{"formula": "DyAl3Cl12", "sg": "No. 151", "case": "Cl self-interstitial", "xc": "r2SCAN+rVV10 with HSE06 band edges", "photoluminescence linewidth at room temperature for recombination of a conduction-band electron with the defect in charge state 0 [eV]": 0.66}
{"formula": "Si2Se3S", "sg": "Cm", "case": "interstitial H", "xc": "HSE06 hybrid DFT", "(+/-) transition level above the valence band [eV]": 1.80, "(+/-) transition level below the conduction band [eV]": 1.09}
{"formula": "InGaZnO4", "sg": "P2/m", "case": "Sn on Ga's site next to a vacancy of In, an ordered alloy", "xc": "PBE0", "remark": "Sn_Ga–v_In(-1) can rearrange into a lower defect; Sn_Ga–v_In can rearrange into a lower defect", "pairing energy (energy released on pairing) for (Sn_Ga–V_In)⁻ formed from Sn_Ga⁺ + V_In²⁻ [eV]": 0.69}
{"formula": "ordered Ga0.875Al0.125P", "sg": "No. 216", "xc": "r2SCAN with HSE06 band edges", "p-type doping limit above the VBM [eV]": -0.43, "n-type doping limit (E_CBM − E_F) [eV]": -0.16}
{"formula": "Ag3PS4", "sg": "Pmn21", "case": "P and S on each other's sites, charge: 0", "xc": "r2SCAN meta-GGA", "formation energy of a close antisite pair [eV]": 3.73}
{"formula": "TiRh3", "sg": "No. 221", "case": "(1 0 0) facet, top layer 2 Rh, then TiRh", "xc": "r2SCAN meta-GGA", "work function [eV]": 4.71}
{"formula": "silver mercuric iodide (Ag2HgI4)", "sg": "No. 111", "case": "Ag on the Hg site, μ_i fixed by the host's decomposition phases", "xc": "r2SCAN+rVV10 with HSE06 band edges", "remark": "further charges may be stable", "energy of formation for net charge -1 with the electron chemical potential at the VBM [eV]": 1.39, "energy of formation for net charge -2 with the electron chemical potential at the VBM [eV]": 4.11, "energy of formation for net charge -3 with the electron chemical potential at the VBM [eV]": 5.91}
{"formula": "baddeleyite-type hafnium(IV) oxide", "case": "C substituting for O paired with S substituting for O", "xc": "HSE06 hybrid DFT", "remark": "a level of C_O–S_O may be missing", "pairing energy (energy released on pairing) for E_F = E_v + E_g/2 [eV]": 1.99, "pairing energy (energy released on pairing) for n-type limit, E_F = E_c [eV]": 0.13, "pairing energy (energy released on pairing) for neutral pair from neutral constituents [eV]": 2.08}